First-principles data

| crystal | symmetry | system | method | remark | ΔEf [eV atom⁻¹] |
|---|---|---|---|---|---|
| SnMnNP | P3m1, no. 156 | - | DFT (PBEsol) | - | 0.04 |
| LuScAl2O6 | R3 | - | r2SCAN meta-GGA | - | -3.59 |
| ordered Ba0.5Sr0.5ZrO3 | P4/mmm, no. 123 | - | DFT (PBE) | - | -3.26 |
| Zr2NSe | P4/mmm, no. 123 | - | MS2 | doubtful: it includes the strain energy of another functional's geometry | -0.89 |
| Ni5CoFe2 | Pmmm, no. 47 | - | DFT (PBEsol) | - | -0.07 |
| GeZrO4 | Cmmm | - | SevenNet-l3i5 (machine-learned potential) | - | -2.38 |
| ilmenite-type SnMnO3 | - | - | MS2 | doubtful: it includes the strain energy of another functional's geometry | -1.79 |
| ReMoW2S8 | P-6m2, no. 187 | - | DFT-LDA | doubtful: it includes the strain energy of another functional's geometry | -0.89 |
| VHfCN | R3m, no. 160 | - | PET-OMat-S (machine-learned potential) | - | -1.04 |
| TiMo3N4 | P-6m2 | - | PET-OMat-S (machine-learned potential) | - | -0.77 |
| ordered In0.5Ga0.5P0.5As0.5 | P3m1, no. 156 | - | PBE+D3(BJ) | - | -0.22 |
| In2Ga2Se3Te | P3m1 | - | SevenNet-0+D3(BJ) (machine-learned potential) | - | -0.45 |
| Ga3In4As7 | R3m, no. 160 | - | MACE-MPA-0 (machine-learned potential) | - | -0.26 |
| Cs2SnI6 | Fm-3m | - | DFT (PBEsol) | - | -1.14 |
| In4BAs2Sb3 | Cm | - | PET-OMat-S+D3(BJ) (machine-learned potential) | - | 0.07 |
| Ti2TaS4Se2 | P-3m1, no. 164 | - | optB88-vdW | doubtful: it includes the strain energy of another functional's geometry | -1.37 |
| AlNiLa2O6 | P4/mmm, no. 123 | - | DFT (PBE) | doubtful: it includes the strain energy of another functional's geometry | -2.72 |
| Ga2AgAu | Fm-3m, no. 225 | - | DFT (PBE) | - | -0.03 |
| EuVSe4 | I41/amd | - | DFT (PBEsol) | - | -0.88 |
| IrSr2O2S2 | I4/mmm, no. 139 | - | DFT (PBEsol) | - | -1.61 |
| AlGa2LuO6 | R3, no. 146 | - | MACE-MPA-0+D3(BJ) (machine-learned potential) | - | -2.79 |
| AlGaInSb3 | Imm2, no. 44 | - | PBE+D3(BJ) | doubtful: it includes the strain energy of another functional's geometry | -0.08 |
| NbScBa2O6 | Pmm2, no. 25 | - | r2SCAN meta-GGA | doubtful: it includes the strain energy of another functional's geometry | -3.35 |
| ReSSe | P-6m2, no. 187 | - | DFT-LDA | - | -0.28 |
| Ti4CoFeO8 | F-43m, no. 216 | - | DFT (PBEsol) | doubtful | -2.36 |
| MoSiC2 | P3m1, no. 156 | - | PET-MAD-S 1.6 (machine-learned potential) | - | 0.14 |
| AlOsBa2S6 | Fm-3m, no. 225 | - | DFT-LDA | doubtful: it includes the strain energy of another functional's geometry | -1.13 |
| CrMo2Ta3N6 | P3m1, no. 156 | - | r2SCAN meta-GGA | doubtful: it includes the strain energy of another functional's geometry | -0.77 |
| ordered Ga0.5Al0.5N | R3m, no. 160 | R3m configuration, 12% heteroatomic pairs | SevenNet-0 (machine-learned potential) | - | -0.98 |
| ordered Hf0.25Ti0.75Ge0.5Si1.5 | P2, no. 3 | - | DFT (PBE) | - | -0.48 |
| ordered CdS0.4Se0.4Te0.2 | I-4m2, no. 119 | - | optB88-vdW | doubtful: it includes the strain energy of another functional's geometry | -0.59 |
| TiSiC2 | P6_3mc, no. 186 | - | r2SCAN meta-GGA | doubtful: it includes the strain energy of another functional's geometry | -0.20 |